Simulation summary

formula  theory  remark  nearest-neighbor Pt distance at the saddle point of the minimum-barrier hop [Å]  adatom height at the transition state of the easiest hop, relative to the clean surface's outermost atom [Å]  net Bader charge at the saddle point of the lowest-energy hopping path [e]  size of the adatom's Hirshfeld spin moment at the activated state of the easiest hop [μ_B]
isolated Cu atom on Pt(111) precovered with 1/4 monolayer of O  r2SCAN+rVV10  the program warned about an electronic state; the added element's arrangement is assumed  2.42  0.77  0.45  0.00